Computed values

compound & system & theory & remark & result \\
\hline
OH/H-terminated Si$_{0.5}$Ge$_{0.5}$(100) (OH on Si and H on Ge in each dimer, alternating sides of the row) & etch step (*Ge)(*GeH)(*Si)Si(OH) + HF(g) → (*Ge)(*GeH)SiF(OH) + *SiH (HF breaking the Si-Si back bond), initial d(Si–O) = 1.66 Å, d(Si–Si) = 2.36 Å, d(Si–Ge) = 2.40 and 2.47 Å at the reacting Si, 2.36 Å bond cleaved, 1.22 nm² supercell & r2SCAN+rVV10 & not checked against measurements; one random arrangement of the alloy & adsorption energy before reaction (negative if bound) -0.73 eV; reaction energy (from the separated reactants to the product) -1.05 eV \\
Si(110), with one H on each top Si atom & etch step (*Si)(*SiH)2SiF + H2O(g) → (*Si)(*SiH)SiF(OH) + *SiH2 (H2O breaking the Si-Si chain bond), 1.25 nm² cell & r2SCAN+rVV10 & not checked against measurements & adsorption energy before reaction (negative if bound) -0.23 eV; reaction energy (from the separated reactants to the product) -0.04 eV \\
a-SiO$_2$ (4.1 OH/nm²) & etch step (*O)2SiF2 + H(g) → (*O)SiF2• + *OH (H• breaking the Si-O back bond, from the O side; once the site has reacted with 1 HF), site with one Si having initial d(Si–F) = 1.57, 1.58 Å and d(Si–O) = 1.60, 1.61 Å, breaking the 1.61 Å bond, cell area 1.45 nm² & RPBE//r2SCAN+rVV10 & not checked against measurements; one patch of a glass that a learned potential made; one site of one small amorphous model; the surface is metastable, as it has a lower form & adsorption energy before reaction (negative if bound) 0.05 eV; reaction energy (from the separated reactants to the product) 0.30 eV \\
NH$_2$/NH-terminated β-Si$_3$N$_4$(0001) (6.0 NH$_2$ nm⁻², 6.0 NH nm⁻²) & reaction N-H* + SiH2(NEt2)2 → N-SiH2(NEt2)* + HNEt2 (first ligand exchange), slab model with a 1.50 nm² lateral cell & r2SCAN+rVV10 & not checked against measurements & adsorption energy before reaction (negative if bound) -0.66 eV; reaction energy (from the separated reactants to the separated products) -0.46 eV; reaction energy (from the separated reactants to the separated products, at the best site found) -0.53 eV; reaction energy (from the separated reactants to the adsorbed products, before desorption) -0.80 eV; desorption energy of the gaseous product 0.33 eV \\
(0001)-oriented α-Al$_2$O$_3$ with a hydroxylated surface, 15.3 bridge-bonded OH per nm² & reaction O-SiMe3* + H2O → O-H* + SiMe3(OH) (inhibitor's displacement; following O-H* + SiMe3(NMe2) → O-SiMe3* + HNMe2; the grafted Si is bonded to one O of the surface), slab model with a 1.37 nm² lateral cell & RPBE//r2SCAN+rVV10 & not checked against measurements & adsorption energy before reaction (negative if bound) -0.18 eV; reaction energy (from the separated reactants to the separated products, at the best site found) -0.85 eV \\